With r2SCAN+rVV10, we obtain for the tetragonal (P42/nmc) phase of Hf0.5Zr0.5O2 doped with K on 6.25% of cation sites, with 4.69% of the O sites vacant for charge compensation (no applied stress, one SQS realization with cell contents Hf15Zr15K2O61) (remark: the tetragonal cell is distorted, and is tetragonal only on average) a ⟨Z*⟩ of K of 1.21 e, a ⟨Z*⟩ of Hf of 5.19 e, a ⟨Z*⟩ of Zr of 5.30 e and a ⟨Z*⟩ of O of -2.62 e.